DFT results

1. Nb₅Bi₄ in I4/m, #87: DFT (r2SCAN) average Bader charge of Nb 0.56 e, average Bader charge of Bi -0.70 e